Q: What does HSE give for Rb₂Li₂P₂S₆ [#12]?
A: The theoretical energy gap is 3.49 eV.

Task: estimate the r²SCAN result for Rb₂SbB₃O₈ [#14].
Answer: V_zz at the Sb nucleus -14.1 ×10²¹ V/m², Sb quadrupolar asymmetry parameter η_Q 0.25, unsigned quadrupole coupling constant (QCC) of Sb 185 MHz and position of the highest-frequency peak in the antimony NQR spectrum 54.9 MHz

Q: What does r²SCAN give for Rh₂PdAl₃ [#123]?
A: The minimum Rh–Al interatomic distance is 2.58 Å and the minimum Pd–Al interatomic distance is 2.65 Å.

Task: estimate the r²SCAN result for CuHPO3·2H2O [P212121].
Answer: B/G ratio 2.54, longitudinal wave speed c_L 5.37 km s⁻¹, shear-wave speed c_s 2.73 km s⁻¹, v_m 3.05 km s⁻¹, Θ_D 435 K and glass limit of κ_lat 1.4 W/m·K